Computed values

| Compound | Case | Functional | Remark | IR int. loss (normalized per cell, height-matched single line) [km/mol] |
|---|---|---|---|---|
| α-cristobalite SiO2(101) with 4.9 single silanols per nm² | loss peak (mostly the O-H stretch of weakly hydrogen-bonded OH bonded to Si; the higher in wavenumber of 2 such) in the infrared difference spectrum (after less before, reacting groups only, field normal to the surface, 20 cm-1 line width) of the step O-HfCl3* + N2H4 → O-HfCl2(NHNH2)* + HCl (earlier: HfCl4 binds at O-H and loses Cl as HCl), 1.6 nm² cell | r2SCAN+rVV10 | not checked against measurements; the product may have lower forms | 81 |
| otherwise H-saturated Si(110) surface | loss peak (mostly the symmetric C-H stretch of CH3 bonded to Si) in the infrared difference spectrum (after less before, reacting groups only, field normal to the surface, 20 cm-1 line width) of the step SiH2CH3* → SiH* + CH4(g) (at two bonded surface atoms (Si-SiH2CH3 and Si-H)), A_cell = 1.3 nm² | r2SCAN+rVV10 | not checked against measurements; this method's intensities are noisy on Si and Ge, and weak ones by twofold or more; the product may have lower forms | 4.2 |